Within PBE0-D3(BJ)//ωB97X-D3(BJ), the gas-phase dissociative electron attachment e⁻ + RhCp(CO)(thf) → Rh(CO)(thf)⁻ + Cp (thf: tetrahydrofuran) (remark: not checked against measurements) is found to have a thermochemical threshold Eth(0 K) of 2.02 eV.